Simulation summary

amorphous GaZnO_x (Ga/Zn = 2/1), O atom (bonded to 2 Ga and 2 Zn; to 2 Ga and 1 Zn without the defect; 3.00 Å from the defect) at interstitial H (charge -1; as H on metal; nearest metals Ga at 1.6 Å, Ga at 2.7 Å, Zn at 2.8 Å, Zn at 3.0 Å and Ga at 3.0 Å) | HSE06 on r²SCAN geometries (remark: such values missed their lab check; a learned potential made the glass; usually not the lowest form at this charge; includes a lasting rearrangement of the glass) | oxygen-17 quadrupolar coupling C_Q -2.21 MHz
amorphous SiOₓ with x = 1.5 (modelled as Si44O66), one Ar atom, at one cell's lowest site, centred 3.08 Å from the nearest atom of the undisturbed glass, closest contact Ar to O 3.14 Å | PBE0-D3(BJ) on r²SCAN+rVV10 geometries (remark: not checked against measurements; the glass is a bond-switching model) | solution energy E_sol (gas-phase reference, negative = bound) -0.19 eV
wurtzite gallium nitride, Mo on the Ga site, charge +2, spin 1/2, about Cs symmetry, nucleus: Ga with 4 N at 1.92 to 2.03 Å, 3.22 Å from the atom with the most spin, mean of 2 alike | DD-PBE0 on HSE06 geometries | CQ(⁶⁹Ga) 29.0 MHz | spin density integrated over the atom's Voronoi cell 0.010 electrons
gaseous BMe2(NCO), name: (isocyanato)dimethylborane | binary-encounter-Bethe (BEB) theory on Hartree-Fock orbitals with an ωB97M-V threshold (remark: this method missed its lab check) | maximum total electron-impact ionization cross section 11.3 Å²
one Si atom on freestanding h-BN monolayer with a V_B defect having its 3 rim sites occupied by substitutional O, at its landing spot on the sheet | HSE06-D3(BJ) on r²SCAN+rVV10 geometries (remark: bonds of the sheet break open) | theoretical Γ–Γ electronic gap with 71 membrane atoms per supercell 3.01 eV
bixbyite yttrium oxide, Zr on the Y site, at the Y site with 6 O neighbors (average distance 2.28 Å), spin moment 1 μB in the 0 charge state and 0 μB in the -1 charge state, with the -1 charge state in a metastable structure | HSE06 (remark: a lower electronic state was found; the host also self-traps holes; such energies were too low in their lab check) | vertical optical emission energy, defect to valence band, charge -1 before capture 4.35 eV
3C-silicon carbide [No. 216], Mn on the Si site, spin magnetic moments of 3 and 4 μB in charge states 0 and -1, respectively | DD-r²SCAN | (-/0) acceptor level above the valence band 1.76 eV | (-/0) acceptor level below the conduction band 0.84 eV
near-interface Si dangling bond with one Ge and two Si back-bonds at SiO2-covered Si0.75Ge0.25(110) strained to Si, 0.8 Å into the Si0.75Ge0.25 from interface 2, total charge +1, reaction: Si-H + H in a bond of the channel → bare Si + H2 | r²SCAN + transition-state theory with a kT/h prefactor (remark: one path at one site in one model; the same calculation in HSE06 missed its lab check) | zero-point-corrected log10 of the reverse reaction rate in s⁻¹ at 125 °C 5.8 | zero-point-corrected log10 of the reverse reaction rate in s⁻¹ at 400 °C 8.9
the aqueous cleavage of the Si-O bond of Si(OH)3-OSiH3 (a cluster model of SiO2) by water (helped by H3PO4), 3 further explicit waters, etchant at 1 mol/L, associative path | ωB97M-V/C-PCM//B3LYP-D4 (remark: this method missed its lab check; the change with temperature is unreliable) | base-10 logarithm of the per-bond Eyring rate in s⁻¹ at 80 °C and an etchant concentration of 1 mol L⁻¹ -1.6 | base-10 logarithm of the per-bond Eyring rate in s⁻¹ at 160 °C and an etchant concentration of 1 mol L⁻¹ -1.1
otherwise hydrogen-covered germanium (110) surface, reaction AsH2* + H* → AsH* + H2(g) (elimination from an adsorbed fragment; the group's H leaves with the other site's H) at two bonded surface atoms (Ge-AsH2 and Ge-H), lateral cell area of 1.36 nm² | rev-vdW-DF2//r²SCAN+rVV10 (remark: not checked against measurements; the path's product lies well above the lowest) | reverse barrier from the adsorbed products -0.05 eV
alpha-Al2O3 [R-3c], Mg on Al's site next to Y on Al's site, charge 0, spin 1/2, about C1 symmetry, nucleus: Mg with 6 O at 1.90 to 2.30 Å, part of the defect, 2.3 Å from the atom with the most spin | HSE06 | CQ(²⁵Mg) 8.77 MHz | nuclear quadrupole coupling asymmetry η 0.77 | spin density integrated over the atom's Voronoi cell -0.002 electrons | s-projected spin magnetization within the atom's PAW sphere -0.001 electrons | l = 1 component of the spin population in the atom's PAW sphere -0.001 electrons
MgO [Fm-3m], interstitial Sn, in the lowest form on its migration path | PBEsol (remark: not checked against measurements) | lowest principal elastic dipole moment at charge +4 and EF = Ev (positive sign: defect expands the lattice) 37.4 eV | P2 (principal elastic dipole components ordered P1 ≤ P2 ≤ P3, positive = expansive), q = +4, EF = E_VBM 37.5 eV | elastic dipole tensor, max. principal value (q = +4, EF at VBM, > 0 for expansion) 39.7 eV
hydroxylated (001) surface of monoclinic HfO2 with 7.6 bridging OH groups per nm², F atom (bonded to Hf of the surface) of reacted F2 (split into 2 × F (on Hf)), surface coverage 0.95 nm⁻² | PBEsol ΔSCF on r²SCAN+rVV10 geometries (remark: not checked against measurements; other products may be lower) | F 1s binding energy shift relative to F bonded to F in gas-phase F2 -8.21 eV
HN(CH3)2 on a NiSi(010) surface terminated by both Ni and Si atoms (indexed with b < a < c) | detailed balance with unit sticking on optB88-vdW//rev-vdW-DF2 (remark: the same calculation in rev-vdW-DF2 missed its lab check on binding energies) | log10(k_des/s⁻¹) at 200 °C 2.8 | log10(k_des/s⁻¹) at 300 °C 5.3 | log10(k_des/s⁻¹) at 400 °C 7.0
TS of the silylation ScBr3(g) + Si2Cl6(g) → Sc(SiCl3)Br2(g) + SiBrCl3(g), S = 0 pathway | ωB97X-D3(BJ) | imag. freq. (abs. value) 94 cm-1 | length of the shorter additional bond between the reactants (Sc-Cl) 2.50 angstrom | MBO(Sc–Cl) for the shorter additional inter-reactant bond 0.54 | Sc···Cl separation in the longer of the additional bonds joining the reactants 2.59 angstrom | Sc-Cl Mayer bond index for the longer of the additional bonds between the reactant fragments 0.41 | Sc–Si bond length (additional bond between the reactants) 3.13 angstrom
α-cristobalite SiO2(101) surface with 4.9 single silanol groups per nm², band of the antisymmetric N-C stretch of CH3 bonded to N (mixed with the rock of CH3 bonded to N; the lower in wavenumber of 2 such; one mode per cell) at the reacting site after the step O-HfCl3* + Me2NNH2 → O-HfCl2(NHNMe2)* + HCl (earlier: HfCl4 binds at O-H and loses Cl as HCl), A_cell = 1.6 nm² | rev-vdW-DF2 (remark: such values missed their lab check in r2SCAN+rVV10; the product may have lower forms) | harmonic wavenumber 984 cm-1